Computed values

| formula | symmetry | system | method | remark | result |
|---|---|---|---|---|---|
| Zn<sub>3</sub>HgMgS<sub>5</sub> | R3m | (11-20) slab, 5.8 Å film | GGA-PBEsol | - | electron affinity (EA) 3.9 eV |
| Sn2Si3Ge5 | C2 | - | GFN1-xTB (tight binding) | - | Voigt–Reuss–Hill shear modulus 32.46 GPa; VRH Young's modulus 85.01 GPa |
| Na4CuPdF8 | P-1 | - | r2SCAN+rVV10 | - | highest spin magnetic moment among all atomic sites 0.761 μB |
| Ga<sub>4</sub>In<sub>8</sub>PNSb<sub>10</sub> | P3m1 | - | GGA-PBEsol | - | E<sub>f</sub> 0.0 eV/atom |
| SnZrHf<sub>2</sub>S<sub>8</sub> | P2/m | - | PBE+D3(BJ) | - | unit-cell parameter a 6.302 Å; b-axis lattice constant 3.621 Å; unit-cell parameter c 11.54 Å |
| CuSnO<sub>2</sub> | P4mm | - | PBE+D3(BJ) | - | E<sub>f</sub> -0.8 eV/atom |
| NiP<sub>2</sub>SnSe<sub>6</sub> | C2 | - | rev-vdW-DF2 | - | unit-cell parameter a 6.487 Å; b-axis lattice constant 11.25 Å; unit-cell parameter c 6.931 Å; ρ 4.904 g/cm^3; mean distance to the closest neighbouring atom 2.350 Å; β angle of the conventional unit cell 107.4 deg |
| ruthenium dioxide (RuO<sub>2</sub>) | I4<sub>1</sub>/amd | (110) slab, 4.0 Å film | PW91 | - | density of states N(E) averaged over approximately E<sub>F</sub> ± 0.2 eV 1.343 states/eV per atom |
| thortveitite-type indium disilicate | - | - | HSE06@PBE | - | theoretical bandgap energy 4.4 eV |
| LiGaSe2 | R3m | (11-20) surface, 8.1 Å film | GGA-PBEsol | - | VBM depth below vacuum 5.8 eV |
| WMo2 | C2/m | Pb substituting for Mo (next to 4 Mo and 4 W), 4.17% Pb | r2SCAN meta-GGA | - | unit-cell parameter a 9.516 Å; b-axis lattice constant 4.481 Å; unit-cell parameter c 5.495 Å; average distance from the impurity site to the 8 nearest atoms 2.826 Å; ΔV<sub>atom</sub>/V<sub>atom</sub> 1.178 % |
| MgSO4 | Pnma | N substituting for O (site 2 of 3), 3.12% N | GGA-PBEsol | - | theoretical largest energy gap near the Fermi level 4.366 eV; theoretical HOMO-LUMO gap 0.885 eV |
| Al<sub>2</sub>GaIn<sub>3</sub>N<sub>6</sub> | Cm | - | GGA-PBE | - | theoretical largest energy gap near the Fermi level 0.801 eV; theoretical HOMO-LUMO gap 0.801 eV |
| CoNiGeSi | Pmn21 | (010) surface, 15.8 Å film | GGA-PBE | - | E<sub>vac</sub> − E<sub>F</sub> 4.5 eV |
| lithium iron(III) oxide (LiFeO<sub>2</sub>) | I4<sub>1</sub>/amd | - | rigid-ion Morse (force field) | - | average volume per atom 8 Å3/atom |
| CdZnFe<sub>2</sub>Na<sub>4</sub>As<sub>4</sub> | I-42m | - | GGA-PBE | not the ground state | theoretical bandgap energy 0.0 eV |